DFT results

Crystal; Space group; Case; Functional; Remark; Isotropic HFCC of ²⁹Si [MHz]; b(²⁹Si) (A∥ = a + 2b) [MHz]
4H-SiC; P63mc; vanadium (V, which isn't a vacancy) on Si's site next to a vacancy of C, 4H polytype, charge +2, spin 1/2, on the hexagonal site of C and the quasi-cubic site of Si, about Cs symmetry, nucleus: Si with 4 C at 1.88 to 1.90 Å, 3.23 Å from the atom with the most spin, mean of 2 alike; r2SCAN on HSE06 geometries; the isotropic part lacks core polarization; -13.7; -0.90
beta-silicon nitride; -; Mg-C pair (MgSi–CN), charge 0, spin 1/2, on the N site with 3 Si at a mean 1.73 Å, about C1 symmetry, nucleus: Si with 3 N at 1.71 to 1.73 Å and 1 C at 1.91 Å, 1.91 Å from the atom with the most spin, the higher in isotropic coupling's size of 2 such; r2SCAN on HSE06 geometries; the isotropic part lacks core polarization; 30.9; -1.90